Calculated properties

At the r²SCAN level, BaZrN2 (P4/nmm) (remark: doubtful: two programs disagree under PBEsol) shows a volume per atom of 18.3 Å³/atom.

At the LDA (VWN) level, SrAg2GeP (#107) shows a D(E) averaged from about 0.2 eV below to about 0.2 eV above EF of 0.218 states/eV per atom.

According to HSE06, HfZrMoRh (#216) (remark: without LO-TO splitting) has a highest Γ-point phonon frequency of 203 1/cm.

According to HSE06, RbScGeCl6 (#149) has a volume per atom of 32.1 Å³/atom.

According to PBEsol+D3(BJ), CsSnGaCl6 (#149) (remark: doubtful) has a hole conductivity effective mass (directional harmonic mean) of 5.555 mₑ.

At the HSE06 level, Ti6C3N2 (#12) shows a formation energy of -1.38 eV/atom.

According to r²SCAN, InCu3O2 (#166) (at 5 GPa) has a ρλ along the c-axis of 119.5 10⁻¹⁶ Ω m².

According to r²SCAN, Ag3Au3O4 (R-3m) has a D(E) averaged from about 0.4 eV below to about 0.4 eV above EF of 0.488 states/eV per atom, a maximum phonon frequency at Γ (simulation cell) of 599.6 1/cm and a mixing energy relative to Au3O2 and Ag3O2 in the R-3m structure of -6.595 meV/atom.